With optB88-vdW on rev-vdW-DF2 geometries, we obtain for an ordered monolayer of the phosphonic acid C12H24F3O3P (R-PO(OH)2 → RPO3H* + ½ H2, R = 12,12,12-trifluorododecyl) on clean RuAl(110) surface (packing density 3.99 molecules/nm², 1 per supercell) (remark: this kind of calculation missed its lab check; r2SCAN+rVV10's magnetism here may be an artefact; such changes were mostly too negative; noisy by about 0.05 eV) a change in work function after coating (Δφ) of -0.19 eV.